Computed values

Crystal  Symmetry  System  Theory  Remark  Result  measured
intermetallic ZrOs  Pm$\bar{3}$m  -  r²SCAN  -  formation energy -0.62 eV per atom  -
yttrium iron silicide (Y$_{2}$Fe$_{3}$Si$_{6}$)  P$\bar{3}$m1  -  r²SCAN  -  bulk modulus 126 GPa  -
lithium lanthanum arsenide (Li$_{3}$LaAs$_{2}$)  P$\bar{3}$m1  -  r²SCANh  -  formation energy -1.22 eV per atom  -
scandium nickel phosphide (ScNi$_{2}$P$_{2}$)  I4/mmm  -  r²SCAN  -  volume 12.9 Å³ per atom  -
diamond cubic Si  Fd-3m  -  derived from a search for surface states (r²SCAN)  -  share of the crystal's semilocal gap that the face keeps 40 %  -
Zr$_{2}$BeGe$_{3}$Se  P4/nmm  -  r²SCAN  -  mean surface energy of the equilibrium shape 0.67 J/m²; share of the equilibrium shape on its main form of face 63 %; flatness of the equilibrium shape 3.69; elongation of the equilibrium shape 1; sphericity of the equilibrium shape 0.71; formation energy of a 5 nm particle -0.646 eV per atom  -
Mg5FeSiO8  Immm  -  HSE06  -  calculated least direct gap 3.77 eV; density 3.81 g/cm³; energy above competing phases 46 meV/atom  -
YCrTeO6  P-31c  -  HSE06  -  calculated least direct gap 4.64 eV  -
indium telluride (InTe$_{3}$)  P$\bar{3}$m1  -  r²SCAN+rVV10  -  density 5.84 g/cm³; energy above competing phases 122 meV/atom; cohesive energy 2.69 eV/atom; states at Fermi level 0.01 per eV per atom  -
Cs$_{3}$Ta$_{18}$W$_{12}$Sn$_{2}$Sb$_{4}$  C2/m  -  r²SCAN+rVV10  -  bulk modulus 70 GPa  -
wurtzite-stannite Cu$_{2}$MnGeSe$_{4}$  -  -  r²SCAN  -  volume 22.3 Å³ per atom  -
Fe9Zn  Cmmm  -  r²SCAN  the magnetic order is undecided  largest atomic moment 2.81 μB; magnetisation 0.00 T; size of the spin polarisation at Fermi level 0.00 %; lead of parallel spins over the best other order -1 meV per magnetic atom  -
gallium sulfide (Ga$_{2}$S$_{3}$)  I$\bar{4}$2d  -  r²SCAN  -  density 3.64 g/cm³; energy above competing phases 19 meV/atom; cohesive energy 3.68 eV/atom  Ga2S3 (Cc): cohesive energy = 3.92 eV per atom (heats of formation); Ga2S3 (α): density = 3.65 g/cm³
Ba$_{6}$Cd$_{2}$As$_{2}$S$_{5}$  R$\bar{3}$m  neutral sulfur vacancy, S-rich limit  r²SCAN+rVV10  -  formation energy 4.94 eV  -
TaNi2Pd  P21/m  -  r²SCAN  -  shear modulus 82 GPa; Young's modulus 220 GPa  -
indium gallium oxide (InGaO$_{3}$)  R$\bar{3}$  (01$\bar{1}$5)-oriented surface  r²SCAN  -  surface energy 1.39 J/m²  -